| Crystal | Space group | Case | Theory | Remark | γ_surf [J/m²] |
|---|---|---|---|---|---|
| cubic Ti3Zn2O | P4_132, no. 213 | (001)-oriented surface, 5.1 Å thick layer | r²SCAN | - | 2.13 |
| Y4Ag2InGa | R-3m | (11-20) surface, 7.7 Å film | r²SCAN | - | 1.08 |
| orthorhombic plutonium diantimonide | Cmce, no. 64 | (110)-oriented surface, 6.5 Å thick layer | PET-OMat-S (machine-learned potential) | - | 0.58 |
| orthorhombic YAsO | Imm2, no. 44 | (100)-oriented surface, 5.9 Å thick layer | BLYP | doubtful: it includes the strain energy of another functional's geometry | 0.79 |
| hexagonal YAgAl | P-62m, no. 189 | (10-10)-oriented surface, 6.2 Å thick layer | GGA-PBEsol | - | 1.45 |
| rhombohedral Ag6Al | R-3, no. 148 | (0001)-oriented surface, 9.3 Å thick layer | r²SCAN+SOC | doubtful: it includes the strain energy of another functional's geometry | 0.95 |
| monoclinic Hf2Co3Si4 | P2_1/c, no. 14 | (001)-oriented surface, 9.6 Å thick layer | r²SCAN-L | doubtful: it includes the strain energy of another functional's geometry | 2.20 |
| tetragonal W4Pt5Cu | P4/mmm, no. 123 | (101)-oriented surface, 10.8 Å thick layer | optPBE-vdW | doubtful: it includes the strain energy of another functional's geometry | 2.49 |
| La3GeS2 | P-3m1 | (11-20) surface, 4.2 Å film | GGA-PBEsol | - | 1.04 |
| monoclinic Sc8FeCu2 | C2/m, no. 12 | (110)-oriented surface, 13.4 Å thick layer | GGA-PBEsol | - | 1.50 |
| tetragonal ScFe4As2 | P4_2/mnm, no. 136 | (100)-oriented surface, 10.4 Å thick layer | CHGNet 0.3.0 (machine-learned potential) | - | 0.84 |
| Sr2Ga3 | Cmcm | (001) surface, 10.8 Å film | HSE | doubtful: it includes the strain energy of another functional's geometry | 0.86 |
| tetragonal magnesium sulfate | I-4, no. 82 | (100)-oriented surface, 5.2 Å thick layer | HSE | - | 0.34 |
| tetragonal Cs2ReFBr5 | I4mm, no. 107 | (100)-oriented surface, 11.2 Å thick layer | SevenNet-l3i5 (machine-learned potential) | not the ground state | 0.04 |
| Au4CuGa | Cmmm | (010) surface, 21.7 Å film | GGA-PBEsol | - | 0.94 |
| ThPt2B2C | I4/mmm | (100) surface, 3.8 Å film | r²SCAN | - | 1.90 |
| tetragonal La2Y2Ge2O | I4/mmm, no. 139 | (100)-oriented surface, 4.5 Å thick layer | HISS | doubtful: it includes the strain energy of another functional's geometry | 0.96 |
| monoclinic Pd4Au2Cu5 | C2/m, no. 12 | (100)-oriented surface, 6.4 Å thick layer | HSE | doubtful: it includes the strain energy of another functional's geometry | 1.48 |
| tetragonal Y3Ag2Al | P4/mmm, no. 123 | (110)-oriented surface, 5.0 Å thick layer | SOGGA | doubtful: it includes the strain energy of another functional's geometry | 1.23 |
| tetragonal NbWMo3 | I4mm, no. 107 | (100)-oriented surface, 7.9 Å thick layer | PET-MAD-S 1.6 (machine-learned potential) | - | 3.41 |
| Pd2AuSi4 | R-3m | (11-20) surface, 9.7 Å film | GGA-PBEsol | - | 1.02 |
| orthorhombic MgHg2Se3 | Imm2, no. 44 | (100)-oriented surface, 6.5 Å thick layer | GGA-PBEsol | - | 0.32 |
| tetragonal Y4RuCu3 | P4/mmm, no. 123 | (110)-oriented surface, 9.6 Å thick layer | PET-OMat-S (machine-learned potential) | - | 1.02 |
| Sc3Zn4Si2 | P-62m | (10-10) surface, 11.1 Å film | r²SCAN+D3(BJ)-ATM | - | 1.81 |
| rhombohedral Ti2Pt3Cu3 | R32, no. 155 | (10-10)-oriented surface, 10.1 Å thick layer | HSE | doubtful: it includes the strain energy of another functional's geometry | 2.01 |
| trigonal NaLiTa2S4 | P-3m1, no. 164 | (10-10)-oriented surface, 11.6 Å thick layer | SevenNet-0 (machine-learned potential) | - | 0.87 |
| ScAlGe | I4/mmm | (001) surface, 13.7 Å film | PET-OMat-S (machine-learned potential) | - | 0.78 |
| La6Te3SeS2 | C2/m | (010) surface, 6.4 Å film | PET-MAD-S 1.6 (machine-learned potential) | - | 0.97 |
| tetragonal neptunium tetrachloride | I4_1/amd, no. 141 | (110)-oriented surface, 11.6 Å thick layer | SevenNet-0 (machine-learned potential) | - | 0.06 |
| monoclinic KNaTl2O2 | Cm, no. 8 | (010)-oriented surface, 3.5 Å thick layer | HSE | - | 0.24 |
| Mg4TiPt5 | P4/mmm | (110) surface, 4.1 Å film | GGA-PBEsol | - | 1.62 |
| trigonal MgYAlGe2 | P3m1, no. 156 | (11-20)-oriented surface, 6.4 Å thick layer | LDA | doubtful: it includes the strain energy of another functional's geometry | 1.24 |